First-principles data

compound  space group  case  method  result
zincblende cadmium telluride  -  +3% biaxial strain in the (111) plane, other dimensions held  bond-order (force field)  elastic strain energy 15.74 meV per atom; half-trace of the in-plane stress tensor (compression negative) 2.325 GPa
monoclinic Mg5ZnO6  C2/m  -2.4% uniaxial strain along [100]  rigid-ion Morse (force field)  elastic strain energy 4.612 meV per atom; applied uniaxial stress (σ > 0 for tension) -6.761 GPa
TaNbVN3  P3m1  +2% uniaxial strain along [1-100], other dimensions held  PET-OMAD-S (machine-learned potential)  elastic strain energy 6.783 meV per atom; applied uniaxial stress (σ > 0 for tension) 10.62 GPa
tetragonal BaSrW2O8  I-4  +0.75% biaxial strain in the (001) plane  DFT-LDA  elastic strain energy 0.745 meV per atom; half-trace of the in-plane stress tensor (compression negative) 1.045 GPa
trigonal HgZnSSe  P3m1  +1.6% biaxial strain in the (0001) plane  Stillinger-Weber (force field)  elastic strain energy 4.515 meV per atom; half-trace of the in-plane stress tensor (compression negative) 1.892 GPa
CuAu-type InGaAs2  -  +1.5% biaxial strain in the (001) plane  GGA-PBEsol  elastic strain energy 2.982 meV per atom; half-trace of the in-plane stress tensor (compression negative) 1.258 GPa
In6TeS2Se3  -  atomically thin sheet, +1.2% biaxial strain in its plane  GGA-PBE  elastic strain energy 1.914 meV per atom; avg. in-plane σ2D (tension > 0) 0.723 N/m
orthorhombic In3GaPAs3  Pmm2  -1.5% uniaxial strain along [100]  GGA-PBEsol  elastic strain energy 1.510 meV per atom; applied uniaxial stress (σ > 0 for tension) -1.248 GPa